Compound & Symmetry & System & Functional & Remark & Result \\
\hline
NaSbSe$_2$ & C2/c, No. 15 & - & r2SCAN+rVV10 & - & bulk modulus B 26 GPa \\
MnHf$_3$N$_3$ & P4/nmm, No. 129 & - & r2SCAN meta-GGA & - & atomic volume 12.0 Å3/atom \\
KNaTiF$_6$ & P312, No. 149 & - & r2SCAN meta-GGA & - & atomic volume 16.4 Å3/atom \\
Cu$_5$(BO$_3$)Se & P2$_1$/c, No. 14 & - & r2SCAN+rVV10 & - & atomic volume 13.3 Å3/atom \\
Ga$_2$AlB$_3$ & P$\bar{3}$, No. 147 & - & r2SCAN meta-GGA & - & formation energy 0.13 eV atom⁻¹ \\
HfNbMn$_3$Ge & P6$_3$mc, No. 186 & - & r2SCAN meta-GGA & - & maximum local moment m$_{max}$ 3.02 μB; magnetic polarization J 0.00 T; absolute value of the spin polarization at E$_F$ 0.00 %; energy gain of the FM state over the most stable alternative spin configuration -70 meV per magnetic atom \\
NiSb3O6 & P1 & - & r2SCAN+U+rVV10 & the magnetic order is undecided & maximum local moment m$_{max}$ 1.70 μB; magnetic polarization J 0.04 T; energy gain of the FM state over the most stable alternative spin configuration -11 meV per magnetic atom \\
CuSnP & P4/nmm, No. 129 & - & r2SCAN+rVV10 & - & magnetic moment 0.00 μB per atom \\
InV3O8 & C2/c & - & a test of r2SCAN+U's magnetic order (no splitting calculated) & not an altermagnet & HSE06 mean altermagnetic band splitting 0.000 eV \\
ZnTiN$_2$(10$\bar{1}$7) surface & R$\bar{3}$m, No. 166 & - & r2SCAN meta-GGA & - & E$_{surf}$ 1.25 J m⁻² \\
Co$_2$ZnGa & I4/mmm, No. 139 & - & r2SCAN meta-GGA & - & maximum local moment m$_{max}$ 1.16 μB; magnetic polarization J 0.00 T; absolute value of the spin polarization at E$_F$ 0.00 %; energy gain of the FM state over the most stable alternative spin configuration -31.1 meV per magnetic atom \\
MnFe$_2$Zn & P4/mmm, No. 123 & - & r2SCAN meta-GGA & - & maximum local moment m$_{max}$ 3.48 μB; magnetic polarization J 2.01 T; absolute value of the spin polarization at E$_F$ 70 %; energy gain of the FM state over the most stable alternative spin configuration 24 meV per magnetic atom \\
CuMoO$_2$ & R$\bar{3}$m, No. 166 & - & r2SCAN+U & - & atomic volume 13.1 Å3/atom \\
V3PdSb3 & P21 & - & r2SCAN+rVV10 & - & atomic volume 19.2 Å3/atom \\
CuBe$_4$Zn$_3$P$_5$ & Imm2, No. 44 & - & HSE06 hybrid DFT & - & calculated smallest valence-to-conduction band separation at the same k-point 1.49 eV \\
Mg2Cd5FeSn4O16 & P2 & - & r2SCAN+U & - & mass per unit volume 6.34 g/cm3; decomposition energy (negative if stable) 3 meV atom⁻¹ \\
SbTe$_3$ & C2, No. 5 & - & r2SCAN+rVV10 & - & formation energy -0.05 eV atom⁻¹ \\
Zn$_7$Fe$_{22}$O$_{40}$ & Cm, No. 8 & - & r2SCAN+U & - & calculated smallest valence-to-conduction band separation at the same k-point 1.83 eV \\
Sr$_3$La$_2$Sb$_4$ & Pc, No. 7 & - & HSE06 hybrid DFT & - & magnetic moment 0.00 μB per atom \\
NaCuNi$_3$O$_8$ & R$\bar{3}$m, No. 166 & - & HSE06 hybrid DFT & - & formation energy -0.82 eV atom⁻¹ \\
Y$_3$Ni$_6$N & Cm, No. 8 & - & r2SCAN meta-GGA & - & formation energy -0.58 eV atom⁻¹ \\
Zn$_3$O$_2$(TeO$_3$) & P2$_1$, No. 4 & nonmagnetic calculation & r2SCAN+rVV10 & - & mass per unit volume 5.28 g/cm3; cohesion energy 3.82 eV atom⁻¹ \\
Au$_2$RuO$_5$ & Imma, No. 74 & - & r2SCAN meta-GGA & - & mass per unit volume 8.24 g/cm3; decomposition energy (negative if stable) 37 meV atom⁻¹; cohesion energy 3.92 eV atom⁻¹; electronic DOS g(E$_F$) 0.07 per eV per atom \\
Ni3GaP3 & Amm2 & - & r2SCAN+rVV10 & - & magnetic moment 0.00 μB per atom \\